[r2SCAN meta-GGA] Ca2Cu3AlSi4 (P-4m2): ΔH_f = -0.4 eV atom⁻¹
[r2SCAN meta-GGA] Ni4AgZn5 (P4/mmm, #123): ΔH_f = -0.2 eV atom⁻¹
[r2SCAN meta-GGA] Cu2Au8Zn (C2/m, #12): ΔH_f = -0.1 eV atom⁻¹
[r2SCAN meta-GGA] BaZnGa (Imm2, #44): ΔH_f = -0.4 eV atom⁻¹
[r²SCAN+U] AgNi2AuO4 (P-6m2, #187): ΔH_f = -0.8 eV atom⁻¹
[r2SCAN meta-GGA] Sr4Ag2N (I4/mmm, #139): ΔH_f = -0.4 eV atom⁻¹
[r²SCAN+rVV10] La6SnAs2Se3 (C2/m, #12): ΔH_f = -1.9 eV atom⁻¹
[r2SCAN meta-GGA] YbB12 (Fm-3m, #225): ΔH_f = -0.2 eV atom⁻¹